Computed values

trigonal V₂S₂SeTe (space group P3m1); PET-OMat-S (machine-learned potential) (remark: doubtful: it includes the strain energy of another functional's geometry); energy of formation -0.66 eV/atom